Sc₆IrTe₂ (space group P31m), Te-site Cl, site fraction 1/12
functional: PET-OMat-S (machine-learned potential)
substitution energy: 0.71 eV

TiNbO4, (110) film, about 7 Å thick ({100} on the underlying tetragonal axes)
functional: LDA
work function: 4.85 eV

InGaO₃ II, In-site Rh, site fraction 1/6
functional: TPSS
remark: doubtful: it includes the strain energy of another functional's geometry
substitution energy: 2.32 eV

(100) MgZn₂Se₃ surface (space group I4̄m2), film thickness 8.1 Å
functional: HSE06
theoretical band gap: 3.12 eV

Cd₅Hg₂Se₇ (space group P1), neutral native Hg interstitial, pure-element reservoirs, 28-atom supercell
functional: SCAN+rVV10
remark: doubtful: it includes the strain energy of another functional's geometry
defect formation energy: 1.89 eV

Ga12TeSe5S4 (space group P2/m)
functional: PBEsol
density: 5.683 g/cm³
mean distance to the nearest neighbour: 2.631 Å
lattice constant a: 6.575 Å
lattice constant b: 3.789 Å
lattice constant c: 17.60 Å
β of the conventional cell: 97.44 °

Ti₂VSn₂S₁₀ (space group C2/m), nanosheet, 2-layer-thick film
functional: r2SCAN+D3(BJ)
ionization potential: 6.47 eV

(110) W₈Mo surface (space group I4/mmm), film thickness 20.0 Å
functional: PBEsol
density of states within about 0.2 eV of the Fermi level: 0.581 states/eV per atom